Simulation summary

When AuCoP (F-43m, #216) is calculated with rev-vdW-DF2, the energy of formation is 0.13 eV per atom.
We ran HSE06 on Au2CdLa (Fm-3m, #225) (remark: doubtful: it includes the strain energy of another functional's geometry) and found that its energy of formation is -0.66 eV per atom.
When Ag5AuIn2 (I4/mmm, #139) is calculated with r²SCAN+SOC, the energy of formation is -0.07 eV per atom.
When AuC2K (P4_2/mmc, #131) is calculated with PBEsol, the energy of formation is 0.29 eV per atom.